{"compound": "amorphous InGaZnO4 of low density (5.24 g/cm³)", "system": "Ga atom (bonded to 4 O at 1.81 to 1.85 Å), defect-free, quenched sample 1", "method": "HSE06 on r2SCAN geometries", "remark": "such values missed their lab check; a learned potential made the glass", "quadrupole interaction constant C_Q of the ⁷¹Ga nucleus [MHz]": 13.8}